Computed values

| Crystal | Space group | Theory | E_mix (ref. LaInSe₂ and LaAlSe₂, both Pmc21) [meV atom⁻¹] |
|---|---|---|---|
| InAl₃La₄Se₈ | Cm | PBEsol | 1.776 |
| La2AlInSe4 | Pm | HSE06 | 8.189 |
| La4AlIn3Se8 | Cm | HSE06 | 2.078 |